DFT results

hydroxylated m-ZrO2(-111) at a bridging OH coverage of 4.5 nm⁻², surface Zr atom (bonded to 7 O, and to F of the adsorbate; 0.9 Å below the adsorbate-free surface's top heavy atom) beside reacted XeF2 (split into Xe (with no bond to the surface) and 2 × F (on Zr)), coverage 0.75 × 10¹⁴ cm⁻² by r2SCAN ΔSCF on r2SCAN+rVV10 geometries (remark: its lab check passed, but had no case like this; its calibration, in a metal, may not carry over; other products may be lower; less sure for a transition metal in a compound) => BE(Zr 3d5/2) relative to E_vac of the surface prior to adsorption (single-line experimental calibration) 186.43 eV